Calculated properties

Q: What does DFT-r2SCAN give for Mg2As2O7 in C2, #5?
A: The theoretical direct band gap is 4.30 eV.